Computed values

With r2SCAN, we obtain for Cd2Sc in No. 191 (keeping the ScZn2 lattice) a DOS within ~0.2 eV of E_F of 0.629 states/eV per atom and a Fermi-surface average of v_F of 5.011 10⁵ m/s.
Calculations on AgZr2Sc2 in No. 139 with rev-vdW-DF2 yield a DOS within ~0.2 eV of E_F of 1.217 states/eV per atom.
Calculations on CuCo3NbTa in No. 160 (under biaxial strain of +3% in the (0001) plane) with HSE12s yield a DOS within ~0.2 eV of E_F of 0.405 states/eV per atom, an E(ε) − E(0) of 25.97 meV/atom and a ⟨σ_∥⟩ (tension positive) of 10.36 GPa.
Calculations on GaAgSrN in No. 129 (keeping the SrCuGaN lattice) with HISS+SOC (remark: doubtful) yield a DOS within ~0.2 eV of E_F of 0.192 states/eV per atom.
Calculations on LaGa4 in I4/mmm with HSE06 yield a DOS within ~0.2 eV of E_F of 0.304 states/eV per atom, a C11 of 67.44 GPa, a C12 of 83.60 GPa, a C13 of 58.32 GPa, a C33 of 108.9 GPa and a C44 of 49.40 GPa.
With optB86b-vdW, we obtain for Cu2MgBaP2 in No. 164 (+1% biaxial strain parallel to (11-20), zero out-of-plane strain) a DOS within ~0.2 eV of E_F of 0.119 states/eV per atom.
Calculations on Sn2AuZr in No. 123 (keeping the ZrAuGe2 lattice) with LDA yield a DOS within ~0.2 eV of E_F of 0.469 states/eV per atom.
Calculations on CrV4 in No. 166 with mTASK yield a DOS within ~0.2 eV of E_F of 1.240 states/eV per atom.
With r²SCAN+rVV10, we obtain for VNbC2 in I41/amd a DOS within ~0.2 eV of E_F of 0.501 states/eV per atom.
With PBEsol, we obtain for CuTi2ZrN in No. 123 a DOS within ~0.2 eV of E_F of 0.795 states/eV per atom, a modulus of rigidity (Hill average) of 93.22 GPa, an E_Hill of 237.3 GPa, a C11 of 344.1 GPa, a C12 of 99.61 GPa and a C13 of 77.98 GPa.
With HSE12s, we obtain for PtSn2S3Te3 in No. 156 a DOS within ~0.2 eV of E_F of 0.143 states/eV per atom.
With HSE06, we obtain for Ta2V3Re in R-3m a DOS within ~0.2 eV of E_F of 0.320 states/eV per atom, a modulus of rigidity (Hill average) of 113.2 GPa, an E_Hill of 295.5 GPa, a C11 of 386.9 GPa, a C12 of 176.1 GPa and a C13 of 185.3 GPa.
With r2SCAN, we obtain for PdB in No. 63 a DOS within ~0.2 eV of E_F of 0.350 states/eV per atom and a Fermi-surface average of v_F of 5.783 10⁵ m/s.
Calculations on Al3AuRu2 in No. 123 with PBEsol yield a DOS within ~0.2 eV of E_F of 0.233 states/eV per atom, a modulus of rigidity (Hill average) of 99.07 GPa, an E_Hill of 253.4 GPa, a C11 of 323.7 GPa, a C12 of 137.7 GPa and a C13 of 116.1 GPa.
Calculations on LaCoP in I41md (on the lattice of LaRhP) with r²SCAN+rVV10 yield a DOS within ~0.2 eV of E_F of 0.336 states/eV per atom, a spin polarization around the Fermi energy of -25.74 % and a maximum local spin moment of 1.473 Bohr magnetons.
Calculations on Au3Ti in No. 123 with AM05 yield a DOS within ~0.2 eV of E_F of 0.754 states/eV per atom and a Fermi-surface average of v_F of 4.659 10⁵ m/s.
With HSE06, we obtain for BaNaMg2In2 in P-3m1 a DOS within ~0.2 eV of E_F of 0.518 states/eV per atom, a modulus of rigidity (Hill average) of 16.09 GPa, an E_Hill of 40.34 GPa, a C11 of 60.84 GPa, a C12 of 18.45 GPa and a C13 of 12.42 GPa.
With HSE06, we obtain for Rh2ZnIn in P4/mmm a DOS within ~0.2 eV of E_F of 0.265 states/eV per atom, a Fermi-surface average of v_F of 7.584 10⁵ m/s, a modulus of rigidity (Hill average) of 84.49 GPa, an E_Hill of 219.2 GPa, a C11 of 265.9 GPa and a C12 of 134.4 GPa.
Calculations on Lu4C2SSe in No. 187 with r2SCAN (remark: doubtful: the average over energy may be far from the value at the Fermi level itself, and can even change the other way) yield a DOS within ~0.2 eV of E_F of 0.025 states/eV per atom.
Calculations on Ni5Mo in No. 189 with vdW-DF-cx yield a DOS within ~0.2 eV of E_F of 1.157 states/eV per atom.
Calculations on NiRhCu8 in P2/m with HSE06 yield a DOS within ~0.2 eV of E_F of 0.317 states/eV per atom.
Calculations on A15 Nb3Si (under biaxial strain of +1% in the (001) plane) with PBEsol yield a DOS within ~0.2 eV of E_F of 1.330 states/eV per atom, an E(ε) − E(0) of 3.683 meV/atom and a ⟨σ_∥⟩ (tension positive) of 3.562 GPa.
With HSE06, we obtain for Ta4Ti in No. 166 (under biaxial strain of -2.4% in the (0001) plane) a DOS within ~0.2 eV of E_F of 1.116 states/eV per atom, an E(ε) − E(0) of 23.91 meV/atom and a ⟨σ_∥⟩ (tension positive) of -8.833 GPa.
Calculations on V3B4 in No. 71 (-2% strain applied along the [100] axis) with AM05 yield a DOS within ~0.2 eV of E_F of 0.412 states/eV per atom.